Computed values

formula	symmetry	case	functional	result
SiC	P63mc	Ga on Si's site at the C core of the basal 90° Shockley partial, 4H polytype, Burgers vector 1/3⟨1-100⟩, line along ⟨11-20⟩, glide plane (0001), core structure: glide set, with the double-period reconstruction, one defect per 12.3 Å of line	DFT (r2SCAN)	distance between Ga and its closest neighboring atom at the core, charge -1 2.01 angstrom; q_Löwdin(Ga) at the dislocation core, defect charge q = -1 0.55 e; distance from the dislocation core center to the most stable site, q = -1 3.6 angstrom; excess Voronoi cell volume in the defect-free core at its preferred segregation site (charge state -1) 6.5 %
Ti	P6_3/mmc	Ga_Ti at an edge ⟨a⟩ dislocation with a prismatic glide plane, Burgers vector 1/3⟨11-20⟩, line along [0001], glide plane (1-100), one defect per 9.2 Å of line	DFT-PBEsol	d_NN(Ga) in the bulk 2.81 angstrom; Lowdin charge of Ga, bulk -1.10 e